First-principles data

B2GP-PLYP-D3(BJ)//ωB97X-D3(BJ) predicts that the appearance of O⁺ from gaseous SeO2(OH)2 under electron impact (co-products: SeO(OH)2 + 2 e⁻) (remark: not checked against measurements) has a thermodynamic threshold (T = 0 K) of 16.06 eV.

r2SCAN-D4//ωB97X-D3(BJ) gives the gas-phase dissociative electron attachment e⁻ + MoCp(NO) → Mo(NO) + Cp⁻ (remark: not checked against measurements; a ground state's spin is unsure) a thermodynamic threshold (T = 0 K) of 1.72 eV.

CCSD(T)//ωB97X-D3(BJ) gives dissociative electron attachment to gas-phase SnH2(OH)2 producing SnH2(OH)⁻ and OH (remark: not checked against measurements) a thermodynamic threshold (T = 0 K) of 1.93 eV.

ωB97M-V//ωB97X-D3(BJ) predicts that the reaction SiF2(NH2)(g) + e⁻ → SiF2⁺(g) + NH2(g) + 2e⁻ (remark: not checked against measurements) has a thermodynamic threshold (T = 0 K) of 13.17 eV.

B2GP-PLYP-D3(BJ)//ωB97X-D3(BJ) predicts that the gas-phase ion-pair formation e⁻ + iPrOH → OiPr⁺ (rearranged) + H⁻ + e⁻ (parent molecule: isopropanol) (remark: not checked against measurements) has a thermodynamic threshold (T = 0 K) of 9.48 eV.

r2SCAN-D4//ωB97X-D3(BJ) predicts that the gas-phase dissociative electron attachment e⁻ + IrCp(C2H4) → Ir(C2H4) + Cp⁻ (remark: not checked against measurements) has a thermodynamic threshold (T = 0 K) of 2.13 eV.

B2GP-PLYP-D3(BJ)//ωB97X-D3(BJ) predicts that the gas-phase dissociative ionization e⁻ + Rh(Me-amd)(C2H4)2 → Rh(C2H4)2 + Me-amd⁺ (rearranged) + 2 e⁻ (Me-amd: N,N'-dimethylacetamidinato) (remark: not checked against measurements) has a thermodynamic threshold (T = 0 K) of 11.68 eV.

B2GP-PLYP-D3(BJ)//ωB97X-D3(BJ) gives the gas-phase ion-pair formation e⁻ + Hf(NH2)3(NMe2) → Hf(NH2)3⁺ + NMe2⁻ + e⁻ (remark: not checked against measurements) a thermodynamic threshold (T = 0 K) of 9.46 eV.

r2SCAN-D4//ωB97X-D3(BJ) gives the gas-phase DEA channel C2H5I + e⁻ → CH2I + CH3⁻ (parent molecule: iodoethane) (remark: not checked against measurements) a thermodynamic threshold (T = 0 K) of 3.57 eV.

r2SCAN-D4//ωB97X-D3(BJ) predicts that the gas-phase dissociative ionization e⁻ + Ru(allyl)Br(CO)3 → Ru(allyl)(CO)3 + Br⁺ + 2 e⁻ (remark: not checked against measurements) has a thermodynamic threshold (T = 0 K) of 14.76 eV.

B2GP-PLYP-D3(BJ)//ωB97X-D3(BJ) predicts that the gas-phase ion-pair formation e⁻ + Si(NsBu2) → Si⁻ + NsBu2⁺ (rearranged) + e⁻ (remark: not checked against measurements) has a thermodynamic threshold (T = 0 K) of 7.04 eV.

B2GP-PLYP-D3(BJ)//ωB97X-D3(BJ) gives the appearance of H⁺ from gaseous InH(NH2) under electron impact (co-products: In(NH2) + 2 e⁻) (remark: not checked against measurements) a thermodynamic threshold (T = 0 K) of 14.50 eV.

ωB97M-V//ωB97X-D3(BJ) predicts that the gas-phase ion-pair formation e⁻ + Mn(O2CH)2 → Mn(O2CH)⁺ + O2CH⁻ + e⁻ (remark: not checked against measurements) has a thermodynamic threshold (T = 0 K) of 8.75 eV.

B2GP-PLYP-D3(BJ)//ωB97X-D3(BJ) predicts that the gas-phase dissociative ionization e⁻ + ZnEt(OH) → ZnEt⁺ + OH + 2 e⁻ (remark: not checked against measurements) has a thermodynamic threshold (T = 0 K) of 11.23 eV.

r2SCAN-D4//ωB97X-D3(BJ) gives the loss of F⁻ from CoF3 on gas-phase electron attachment to leave neutral CoF2 (remark: not checked against measurements) a thermodynamic threshold (T = 0 K) of 0.39 eV.

PBE0-D3(BJ)//ωB97X-D3(BJ) gives the gas-phase ion-pair formation e⁻ + GeCl2(NH3) → GeCl(NH3)⁺ + Cl⁻ + e⁻ (remark: not checked against measurements) a thermodynamic threshold (T = 0 K) of 6.92 eV.